[r2SCAN+U] NaNiMn12Fe3W6O36 (space group P1): shear modulus μ = 55 GPa, Young's modulus E = 145 GPa
[DFT (PBEsol)] NbMnBe2 (space group R-3m, rhombohedral): shear modulus μ = 72 GPa, Young's modulus E = 189 GPa
[DFT (r2SCAN)] NaFeAlH6 (space group P312, trigonal): shear modulus μ = 28 GPa, Young's modulus E = 72 GPa
[r2SCAN+U] CuFe3O5 (space group P-62m, hexagonal): shear modulus μ = 19 GPa, Young's modulus E = 53 GPa
[r2SCAN+rVV10] Cu3ZnTe4 (space group Cm, monoclinic): shear modulus μ = 23 GPa, Young's modulus E = 60 GPa
[DFT (r2SCAN)] Li2BaMn4N4 (space group I4/mmm, tetragonal): shear modulus μ = 49 GPa, Young's modulus E = 126 GPa
[r2SCAN+U] Sr2V2O5 (space group Ama2, orthorhombic): shear modulus μ = 61 GPa, Young's modulus E = 158 GPa
[DFT (r2SCAN)] Na2Ni3Mn2Sn2O10 (space group P-1, triclinic): shear modulus μ = 71 GPa, Young's modulus E = 180 GPa
[r2SCAN+U] La3Cu2O7 (space group Cmcm, orthorhombic): shear modulus μ = 66 GPa, Young's modulus E = 172 GPa
[r2SCAN+U] La2FeVO6 (space group P-1): shear modulus μ = 56 GPa, Young's modulus E = 150 GPa
[r2SCAN+rVV10] Cs8Pb7ZnO12 (space group R3, rhombohedral): shear modulus μ = 9 GPa, Young's modulus E = 24 GPa
[r2SCAN+U] Fe15ScO24 (space group R-3, rhombohedral): shear modulus μ = 83 GPa, Young's modulus E = 219 GPa
[DFT (r2SCAN)] Th5CdAlAs3 (space group Amm2, orthorhombic): shear modulus μ = 40 GPa, Young's modulus E = 105 GPa
[DFT (r2SCAN)] BeWO4 (space group I41/amd, tetragonal): shear modulus μ = 154 GPa, Young's modulus E = 392 GPa
[r2SCAN+U] VSb2O6 (space group P-31m): shear modulus μ = 77 GPa, Young's modulus E = 195 GPa
[DFT (r2SCAN)] Y2Zr4O11 (space group C2/m, monoclinic): shear modulus μ = 100 GPa, Young's modulus E = 258 GPa [experiment: (ZrO2)0.8(Y2O3)0.2 (alloy, cubic, Fm-3m): Young's modulus 187 GPa (single crystal, 293 K, static modulus, before annealing)]